K₂PtTe₂ (Immm, no. 71) | DFT-HSE06 | calculated bandgap: 1.5 eV